Crystal & Symmetry & Functional & Reflectivity for light of wavelength 450 nm [%] & Reflectivity for light of wavelength 550 nm [%] & Reflectivity for light of wavelength 633 nm [%] & Reflectivity for light of wavelength 650 nm [%] \\
\hline
Sr2La4Bi3N2 & I4/mmm, tetragonal & r²SCAN+rVV10 & 41 & 33 & 33 & 32 \\
Ni3ZnSi5 & C2/c, monoclinic & r2SCAN meta-GGA & 50 & 39 & 32 & 32 \\
Ni4B3 & Pnma, orthorhombic & r2SCAN meta-GGA & 52 & 57 & 59 & 59 \\
Zr2Te3 & R-3, rhombohedral & r²SCAN+rVV10 & 33 & 34 & 39 & 38 \\
CaAu3Sn & P4/nmm, tetragonal & r2SCAN meta-GGA & 47 & 67 & 69 & 69 \\
VMoAl & Cmcm, orthorhombic & r2SCAN meta-GGA & 56 & 55 & 56 & 56 \\
Pd2Zn3In & P6/mmm, hexagonal & r2SCAN meta-GGA & 57 & 51 & 49 & 51 \\
Mg3Pd2Zn9 & Immm, orthorhombic & r2SCAN meta-GGA & 70 & 75 & 75 & 75 \\
V6NiGa & Pm-3, cubic & r2SCAN meta-GGA & 59 & 66 & 68 & 69 \\
Ta4CoCu & P4/mcc, tetragonal & r2SCAN meta-GGA & 54 & 57 & 56 & 57 \\
Ba3Cd2Sb4 & C2/m & r²SCAN+rVV10 & 43 & 44 & 41 & 40 \\
RhPdAl4 & C2/m, monoclinic & r2SCAN meta-GGA & 51 & 49 & 52 & 52 \\
PdPt2Cu & P4/mmm & r2SCAN meta-GGA & 65 & 70 & 73 & 74 \\
rock salt PaC & - & r2SCAN meta-GGA & 36 & 36 & 36 & 37 \\
FeCo & P4mm, tetragonal & r2SCAN meta-GGA & 50 & 50 & 54 & 55 \\
MgCo3P2 & C2/m, monoclinic & r2SCAN meta-GGA & 47 & 49 & 53 & 53 \\
Li2ScSbO & P4/mmm & r2SCAN meta-GGA & 35 & 35 & 34 & 34 \\
RhGaSn & F-43m, cubic & r2SCAN meta-GGA & 46 & 41 & 46 & 52 \\
MgAg4Sb & C2/m, monoclinic & r2SCAN meta-GGA & 68 & 70 & 72 & 73 \\
ZnAl & R-3m, rhombohedral & r2SCAN meta-GGA & 87 & 86 & 84 & 83 \\
ThPt2 & I4/mmm, tetragonal & r2SCAN meta-GGA & 48 & 53 & 53 & 53 \\
Ba2Au7Ga & P-4m2 & r2SCAN meta-GGA & 49 & 58 & 58 & 57 \\
MgZrIn6 & P4/mmm, tetragonal & r2SCAN meta-GGA & 69 & 70 & 72 & 72 \\
HfZrNiRh & F-43m, cubic & r2SCAN meta-GGA & 37 & 38 & 52 & 58 \\
Sc5MgCo4 & P4/mmm & r2SCAN meta-GGA & 51 & 46 & 45 & 45 \\
La2ScPt4Al3 & P-4m2, tetragonal & r2SCAN meta-GGA & 43 & 48 & 51 & 51 \\
CrRhGa2 & Fm-3m, cubic & r2SCAN meta-GGA & 46 & 47 & 48 & 47 \\
Ba4Se2BrCl & P2/m, monoclinic & r²SCAN+rVV10 & 4 & 1 & 19 & 31 \\
Zr4AsN2S & P-6m2 & r2SCAN meta-GGA & 55 & 51 & 57 & 58 \\
L12 ZrAl3 & Pm-3m, cubic & r2SCAN meta-GGA & 49 & 44 & 46 & 47 \\
Zr2Pd3Zn & P4mm, tetragonal & r2SCAN meta-GGA & 42 & 48 & 46 & 46 \\
MgRhCu & Imma, orthorhombic & r2SCAN meta-GGA & 58 & 59 & 62 & 63 \\